Computed values

## hexagonal SiC (4H, P6₃mc) containing 7.6×10²⁰ Ge atoms/cm³ in place of 1.56% of the C atoms, periodic neutral impurity centers of 3m symmetry, pseudo-cubic site with a first shell of 4 Si, pristine r2SCAN lattice vectors, non-SOC calculation
TASK on r²SCAN geometries results
remark: not checked against measurements; another form is close in energy, and other methods may prefer it; the valence band edge is ill-defined
theoretical mean energy of the impurity band in the gap (above the valence band edge): 0.26 eV
theoretical bottom of the impurity band in the gap (above the valence band edge): -0.01 eV
theoretical top of the impurity band in the gap (above the valence band edge): 0.45 eV
filling of the impurity band in the gap: 100 %
share on Ge of the impurity band in the gap: 24 %
share on Ge's neighbors of the impurity band in the gap: 16 %

## P-substituted 2H-MoTe2 (P63/mmc, 6.25% of the Te sublattice, 1.6×10²¹ dopants/cm³), ordered uncharged dopants in a bulk layered crystal, r2SCAN+rVV10-optimized lattice of the undoped material, spin-orbit effects ignored
r²SCAN on r²SCAN+rVV10 geometries results
remark: not checked against measurements; its carriers are neither clearly free nor bound; the valence band edge is ill-defined
theoretical mean energy of the impurity band in the gap (above the valence band edge): 0.13 eV
theoretical bottom of the impurity band in the gap (above the valence band edge): -0.22 eV
theoretical top of the impurity band in the gap (above the valence band edge): 0.61 eV
filling of the impurity band in the gap: 50 %
share on P of the impurity band in the gap: 14 %
share on P's neighbors of the impurity band in the gap: 45 %

## SiGe (F-43m) with N on 6.25% of the Si sites (1.5×10²¹ cm⁻³), ordered alloy, periodic array of neutral dopants, at the undoped r2SCAN lattice, no spin-orbit coupling
r2SCAN meta-GGA results
remark: not checked against measurements
theoretical mean energy of the impurity band in the gap (above the valence band edge): 0.52 eV
theoretical bottom of the impurity band in the gap (above the valence band edge): -0.05 eV
theoretical top of the impurity band in the gap (above the valence band edge): 0.71 eV
filling of the impurity band in the gap: 50 %
share on N of the impurity band in the gap: 13 %
share on N's neighbors of the impurity band in the gap: 38 %

## 4H-SiC (P63mc) with Te on 6.25% of the Si sites (3.0×10²¹ cm⁻³), periodic array of neutral dopants, site beside 4 C (quasi-cubic), at the undoped r2SCAN lattice, site symmetry m, no spin-orbit coupling
LAK on r²SCAN geometries results
remark: not checked against measurements; its carriers are neither clearly free nor bound
theoretical mean energy of the impurity band in the gap (above the valence band edge): 2.29 eV
theoretical bottom of the impurity band in the gap (above the valence band edge): 1.36 eV
theoretical top of the impurity band in the gap (above the valence band edge): 2.81 eV
filling of the impurity band in the gap: 95 %
share on Te of the impurity band in the gap: 35 %
share on Te's neighbors of the impurity band in the gap: 34 %

## InGaZnO4 in the R3m structure with 11.1% Sb occupancy of the Zn positions (dopant density 1.4×10²¹ cm⁻³), Ga and Zn ordered into separate layers, periodic impurities in the neutral charge state, lattice vectors from r2SCAN before doping, SOC off
HSE06 on r²SCAN geometries results
remark: not checked against measurements
theoretical mean energy of the impurity band in the gap (above the valence band edge): 1.80 eV
theoretical bottom of the impurity band in the gap (above the valence band edge): 1.48 eV
theoretical top of the impurity band in the gap (above the valence band edge): 1.88 eV
filling of the impurity band in the gap: 100 %
share on Sb of the impurity band in the gap: 32 %
share on Sb's neighbors of the impurity band in the gap: 49 %

## N-substituted 2H-WSe2 (P63/mmc, 6.25% of the Se sublattice, 2.0×10²¹ dopants/cm³), ordered uncharged dopants in a bulk layered crystal, r2SCAN+rVV10-optimized lattice of the undoped material, spin-orbit effects ignored
LAK on r²SCAN+rVV10 geometries results
remark: not checked against measurements; its carriers are neither clearly free nor bound; the valence band edge is ill-defined
theoretical mean energy of the impurity band in the gap (above the valence band edge): 0.09 eV
theoretical bottom of the impurity band in the gap (above the valence band edge): -0.38 eV
theoretical top of the impurity band in the gap (above the valence band edge): 1.05 eV
filling of the impurity band in the gap: 50 %
share on N of the impurity band in the gap: 10 %
share on N's neighbors of the impurity band in the gap: 62 %

## Te-substituted 4H-SiC (P63mc, 2.08% of C atoms replaced, dopant density 1.0×10²¹ cm⁻³), periodic array of neutral dopants, site beside 4 Si (hexagonal), at the undoped r2SCAN lattice, site symmetry m, no spin-orbit coupling
LAK on r²SCAN geometries results
remark: not checked against measurements; another form is close in energy, and other methods may prefer it
theoretical mean energy of the impurity band in the gap (above the valence band edge): 2.02 eV
theoretical bottom of the impurity band in the gap (above the valence band edge): 1.64 eV
theoretical top of the impurity band in the gap (above the valence band edge): 2.14 eV
filling of the impurity band in the gap: 100 %
share on Te of the impurity band in the gap: 6 %
share on Te's neighbors of the impurity band in the gap: 24 %

## ZnO (hexagonal, P63mc) with 6.25% Ge occupancy on the Zn site (2.6×10²¹ cm⁻³), non-SOC calculation, ordered array of neutral impurities, host at its undoped r2SCAN lattice constants
HSE06 on r²SCAN geometries results
remark: not checked against measurements
theoretical mean energy of the impurity band in the gap (above the valence band edge): 1.25 eV
theoretical bottom of the impurity band in the gap (above the valence band edge): 0.66 eV
theoretical top of the impurity band in the gap (above the valence band edge): 1.45 eV
filling of the impurity band in the gap: 100 %
share on Ge of the impurity band in the gap: 28 %
share on Ge's neighbors of the impurity band in the gap: 52 %

## InGaZnO4 (R3m) doped with antimony to 7.7×10²⁰ atoms/cm³ (6.25% of the zinc sites), gallium and zinc occupying different crystal layers, neutral dopant superlattice, r2SCAN cell parameters of the undoped host, site symmetry m (Cs), SOC excluded
r2SCAN meta-GGA results
remark: not checked against measurements
theoretical mean energy of the impurity band in the gap (above the valence band edge): 1.28 eV
theoretical bottom of the impurity band in the gap (above the valence band edge): 1.05 eV
theoretical top of the impurity band in the gap (above the valence band edge): 1.33 eV
filling of the impurity band in the gap: 100 %
share on Sb of the impurity band in the gap: 28 %
share on Sb's neighbors of the impurity band in the gap: 47 %

## InGaZnO4 (R3m) doped with antimony to 7.7×10²⁰ atoms/cm³ (6.25% of the gallium sites), Ga and Zn ordered into separate layers, periodic impurities in the neutral charge state, lattice vectors from r2SCAN before doping, SOC off
LAK on r²SCAN geometries results
remark: not checked against measurements
theoretical mean energy of the impurity band in the gap (above the valence band edge): 1.71 eV
theoretical bottom of the impurity band in the gap (above the valence band edge): 1.39 eV
theoretical top of the impurity band in the gap (above the valence band edge): 1.78 eV
filling of the impurity band in the gap: 100 %
share on Sb of the impurity band in the gap: 30 %
share on Sb's neighbors of the impurity band in the gap: 44 %

## tin-doped P6₃mc ZnO with 1.39% substitution on the zinc sublattice (5.9×10²⁰ dopant atoms/cm³), non-SOC calculation, ordered array of neutral impurities, host at its undoped r2SCAN lattice constants
TASK on r²SCAN geometries results
remark: not checked against measurements
theoretical mean energy of the impurity band in the gap (above the valence band edge): 2.11 eV
theoretical bottom of the impurity band in the gap (above the valence band edge): 1.70 eV
theoretical top of the impurity band in the gap (above the valence band edge): 2.25 eV
filling of the impurity band in the gap: 100 %
share on Sn of the impurity band in the gap: 21 %
share on Sn's neighbors of the impurity band in the gap: 40 %

## Ge (Fd-3m) doped with 0.781 at.% substitutional N (3.4×10²⁰ cm⁻³), periodic charge-neutral doping, pristine r2SCAN lattice constants, SOC not included, using the L-valley conduction band edge
TASK on r²SCAN geometries results
remark: not checked against measurements
theoretical mean energy of the impurity band in the gap (above the valence band edge): 0.38 eV
theoretical bottom of the impurity band in the gap (above the valence band edge): 0.00 eV
theoretical top of the impurity band in the gap (above the valence band edge): 0.55 eV
filling of the impurity band in the gap: 50 %
share on N of the impurity band in the gap: 11 %
share on N's neighbors of the impurity band in the gap: 28 %

## 3C-SiC:In (F-43m, [In] = 3.0×10²¹ cm⁻³, 6.25% of Si sites), non-SOC calculation, ordered array of neutral impurities, host at its undoped r2SCAN lattice constants
HSE06 on r²SCAN geometries results
remark: not checked against measurements; its carriers are neither clearly free nor bound; the valence band edge is ill-defined
theoretical mean energy of the impurity band in the gap (above the valence band edge): 0.09 eV
theoretical bottom of the impurity band in the gap (above the valence band edge): -0.21 eV
theoretical top of the impurity band in the gap (above the valence band edge): 0.36 eV
filling of the impurity band in the gap: 58 %
share on In of the impurity band in the gap: 13 %
share on In's neighbors of the impurity band in the gap: 34 %

## β-Ga2O3 (C2/m) with Sb on 8.33% of the Ga sites (3.2×10²¹ cm⁻³), periodic array of neutral dopants, site beside 6 O, at the undoped r2SCAN lattice, site symmetry m, no spin-orbit coupling
TASK on r²SCAN geometries results
remark: not checked against measurements
theoretical mean energy of the impurity band in the gap (above the valence band edge): 2.56 eV
theoretical bottom of the impurity band in the gap (above the valence band edge): 2.06 eV
theoretical top of the impurity band in the gap (above the valence band edge): 2.74 eV
filling of the impurity band in the gap: 100 %
share on Sb of the impurity band in the gap: 35 %
share on Sb's neighbors of the impurity band in the gap: 55 %

## InGaZnO4 (R3m) with Se on 2.78% of the O sites (1.4×10²¹ cm⁻³), crystal with Ga and Zn in separate layers, periodic array of neutral dopants, site beside 1 Ga and 3 Zn, at the undoped r2SCAN lattice, site symmetry m, no spin-orbit coupling
LAK on r²SCAN geometries results
remark: not checked against measurements; another form is close in energy, and other methods may prefer it; the valence band edge is ill-defined
theoretical mean energy of the impurity band in the gap (above the valence band edge): 0.27 eV
theoretical bottom of the impurity band in the gap (above the valence band edge): 0.04 eV
theoretical top of the impurity band in the gap (above the valence band edge): 0.49 eV
filling of the impurity band in the gap: 100 %
share on Se of the impurity band in the gap: 31 %
share on Se's neighbors of the impurity band in the gap: 18 %

## heavily doped GaAs (F-43m) with 3.12% substitution of Ga by C ([C] = 6.9×10²⁰ cm⁻³), non-SOC calculation, ordered array of neutral impurities, host at its undoped r2SCAN lattice constants
LAK on r²SCAN geometries results
remark: not checked against measurements
theoretical mean energy of the impurity band in the gap (above the valence band edge): 1.17 eV
theoretical bottom of the impurity band in the gap (above the valence band edge): 0.56 eV
theoretical top of the impurity band in the gap (above the valence band edge): 1.32 eV
filling of the impurity band in the gap: 50 %
share on C of the impurity band in the gap: 18 %
share on C's neighbors of the impurity band in the gap: 32 %

## 3C-SiC:Ge (F-43m, [Ge] = 1.5×10²¹ cm⁻³, 3.12% of C sites), non-SOC calculation, ordered array of neutral impurities, host at its undoped r2SCAN lattice constants
HSE06 on r²SCAN geometries results
remark: not checked against measurements; the valence band edge is ill-defined
theoretical mean energy of the impurity band in the gap (above the valence band edge): 0.40 eV
theoretical bottom of the impurity band in the gap (above the valence band edge): 0.16 eV
theoretical top of the impurity band in the gap (above the valence band edge): 0.53 eV
filling of the impurity band in the gap: 100 %
share on Ge of the impurity band in the gap: 24 %
share on Ge's neighbors of the impurity band in the gap: 17 %

## ZnO (hexagonal, P63mc) with 2.78% Ta occupancy on the Zn site (1.2×10²¹ cm⁻³), periodic doping, neutral charge state, lattice vectors held at pristine r2SCAN values, 3m symmetry at the dopant, SOC off
TASK on r²SCAN geometries results
remark: not checked against measurements; its carriers are neither clearly free nor bound
theoretical mean energy of the impurity band in the gap (above the valence band edge): 1.50 eV
theoretical bottom of the impurity band in the gap (above the valence band edge): 1.12 eV
theoretical top of the impurity band in the gap (above the valence band edge): 1.60 eV
filling of the impurity band in the gap: 100 %
share on Ta of the impurity band in the gap: 3 %
share on Ta's neighbors of the impurity band in the gap: 2 %

## 4H-SiC (P63mc) with Sn on 1.56% of the C sites (7.6×10²⁰ cm⁻³), periodic array of neutral dopants, site beside 4 Si (hexagonal), at the undoped r2SCAN lattice, site symmetry 3m, no spin-orbit coupling
LAK on r²SCAN geometries results
remark: not checked against measurements; another form is close in energy, and other methods may prefer it
theoretical mean energy of the impurity band in the gap (above the valence band edge): 0.87 eV
theoretical bottom of the impurity band in the gap (above the valence band edge): 0.65 eV
theoretical top of the impurity band in the gap (above the valence band edge): 1.16 eV
filling of the impurity band in the gap: 100 %
share on Sn of the impurity band in the gap: 34 %
share on Sn's neighbors of the impurity band in the gap: 20 %

## InGaZnO4 (R3m) with Sb on 25% of the Ga sites (3.1×10²¹ cm⁻³), crystal with Ga and Zn in separate layers, periodic array of neutral dopants, at the undoped r2SCAN lattice, no spin-orbit coupling
LAK on r²SCAN geometries results
remark: not checked against measurements
theoretical mean energy of the impurity band in the gap (above the valence band edge): 1.65 eV
theoretical bottom of the impurity band in the gap (above the valence band edge): 0.68 eV
theoretical top of the impurity band in the gap (above the valence band edge): 1.93 eV
filling of the impurity band in the gap: 100 %
share on Sb of the impurity band in the gap: 32 %
share on Sb's neighbors of the impurity band in the gap: 52 %

## tetragonal SnO2 (P42/mnm) with 2.08% of the O atoms replaced by S (1.1×10²¹ cm⁻³), periodic array of neutral dopants, at the undoped r2SCAN lattice, site symmetry m, no spin-orbit coupling
LAK on r²SCAN geometries results
remark: not checked against measurements; another form is close in energy, and other methods may prefer it; the valence band edge is ill-defined
theoretical mean energy of the impurity band in the gap (above the valence band edge): 0.27 eV
theoretical bottom of the impurity band in the gap (above the valence band edge): 0.24 eV
theoretical top of the impurity band in the gap (above the valence band edge): 0.31 eV
filling of the impurity band in the gap: 100 %
share on S of the impurity band in the gap: 44 %
share on S's neighbors of the impurity band in the gap: 3 %

## ZnO (hexagonal, P63mc) with 2.78% Sb occupancy on the Zn site (1.2×10²¹ cm⁻³), periodic doping, neutral charge state, lattice vectors held at pristine r2SCAN values, 3m symmetry at the dopant, SOC off
LAK on r²SCAN geometries results
remark: not checked against measurements; another form is close in energy, and other methods may prefer it
theoretical mean energy of the impurity band in the gap (above the valence band edge): 0.35 eV
theoretical bottom of the impurity band in the gap (above the valence band edge): 0.16 eV
theoretical top of the impurity band in the gap (above the valence band edge): 0.40 eV
filling of the impurity band in the gap: 100 %
share on Sb of the impurity band in the gap: 20 %
share on Sb's neighbors of the impurity band in the gap: 50 %

## InGaZnO4 (R3m) with Sb on 25% of the In sites (3.1×10²¹ cm⁻³), crystal with Ga and Zn in separate layers, periodic array of neutral dopants, at the undoped r2SCAN lattice, no spin-orbit coupling
LAK on r²SCAN geometries results
remark: not checked against measurements
theoretical mean energy of the impurity band in the gap (above the valence band edge): 1.66 eV
theoretical bottom of the impurity band in the gap (above the valence band edge): 0.77 eV
theoretical top of the impurity band in the gap (above the valence band edge): 1.94 eV
filling of the impurity band in the gap: 100 %
share on Sb of the impurity band in the gap: 33 %
share on Sb's neighbors of the impurity band in the gap: 55 %

## heavily tantalum-doped In2O3 (Ia-3) with 6.25% indium-site substitution (1.9×10²¹ cm⁻³), neutral dopant in a periodic supercell, site coordinated by 6 O, undoped r2SCAN lattice parameters, site symmetry 2, without SOC
TASK on r²SCAN geometries results
remark: not checked against measurements; another form is close in energy, and other methods may prefer it; its carriers just fill a band of the ordered array, and might be free in a random alloy
theoretical mean energy of the impurity band in the gap (above the valence band edge): 0.07 eV
theoretical bottom of the impurity band in the gap (above the valence band edge): -0.04 eV
theoretical top of the impurity band in the gap (above the valence band edge): 0.16 eV
filling of the impurity band in the gap: 100 %
share on Ta of the impurity band in the gap: 0.0 %
share on Ta's neighbors of the impurity band in the gap: 5 %

## heavily doped SiGe (F-43m) with 3.12% substitution of Si by N ([N] = 7.3×10²⁰ cm⁻³), periodically doped ordered alloy, neutral impurities, r2SCAN cell parameters from before doping, excluding SOC
LAK on r²SCAN geometries results
remark: not checked against measurements
theoretical mean energy of the impurity band in the gap (above the valence band edge): 0.66 eV
theoretical bottom of the impurity band in the gap (above the valence band edge): 0.16 eV
theoretical top of the impurity band in the gap (above the valence band edge): 0.80 eV
filling of the impurity band in the gap: 50 %
share on N of the impurity band in the gap: 13 %
share on N's neighbors of the impurity band in the gap: 38 %

## ZnO (hexagonal, P63mc) with 2.78% Sn occupancy on the Zn site (1.2×10²¹ cm⁻³), non-SOC calculation, ordered array of neutral impurities, host at its undoped r2SCAN lattice constants
HSE06 on r²SCAN geometries results
remark: not checked against measurements
theoretical mean energy of the impurity band in the gap (above the valence band edge): 2.29 eV
theoretical bottom of the impurity band in the gap (above the valence band edge): 1.73 eV
theoretical top of the impurity band in the gap (above the valence band edge): 2.40 eV
filling of the impurity band in the gap: 100 %
share on Sn of the impurity band in the gap: 27 %
share on Sn's neighbors of the impurity band in the gap: 44 %

## tantalum-doped P6₃mc ZnO with 2.08% substitution on the zinc sublattice (8.8×10²⁰ dopant atoms/cm³), periodic doping, neutral charge state, lattice vectors held at pristine r2SCAN values, 3m symmetry at the dopant, SOC off
LAK on r²SCAN geometries results
remark: not checked against measurements
theoretical mean energy of the impurity band in the gap (above the valence band edge): 1.30 eV
theoretical bottom of the impurity band in the gap (above the valence band edge): 0.95 eV
theoretical top of the impurity band in the gap (above the valence band edge): 1.39 eV
filling of the impurity band in the gap: 100 %
share on Ta of the impurity band in the gap: 3 %
share on Ta's neighbors of the impurity band in the gap: 2 %

## GaAs (F-43m) with O on 3.7% of the As sites (8.1×10²⁰ cm⁻³), periodic array of neutral dopants, at the undoped r2SCAN lattice, no spin-orbit coupling
LAK on r²SCAN geometries results
remark: not checked against measurements
theoretical mean energy of the impurity band in the gap (above the valence band edge): 0.95 eV
theoretical bottom of the impurity band in the gap (above the valence band edge): 0.00 eV
theoretical top of the impurity band in the gap (above the valence band edge): 1.39 eV
filling of the impurity band in the gap: 50 %
share on O of the impurity band in the gap: 9 %
share on O's neighbors of the impurity band in the gap: 39 %

## 4.5×10²⁰ cm⁻³ Sn-doped SiC (polytype 3C, F-43m, C-site dopant fraction 0.926%), non-SOC calculation, ordered array of neutral impurities, host at its undoped r2SCAN lattice constants
LAK on r²SCAN geometries results
remark: not checked against measurements
theoretical mean energy of the impurity band in the gap (above the valence band edge): 0.84 eV
theoretical bottom of the impurity band in the gap (above the valence band edge): 0.78 eV
theoretical top of the impurity band in the gap (above the valence band edge): 0.90 eV
filling of the impurity band in the gap: 100 %
share on Sn of the impurity band in the gap: 33 %
share on Sn's neighbors of the impurity band in the gap: 20 %

## heavily doped SiGe (F-43m) with 3.7% substitution of Si by N ([N] = 8.7×10²⁰ cm⁻³), periodically doped ordered alloy, neutral impurities, r2SCAN cell parameters from before doping, excluding SOC
TASK on r²SCAN geometries results
remark: not checked against measurements
theoretical mean energy of the impurity band in the gap (above the valence band edge): 0.49 eV
theoretical bottom of the impurity band in the gap (above the valence band edge): -0.08 eV
theoretical top of the impurity band in the gap (above the valence band edge): 0.94 eV
filling of the impurity band in the gap: 50 %
share on N of the impurity band in the gap: 16 %
share on N's neighbors of the impurity band in the gap: 39 %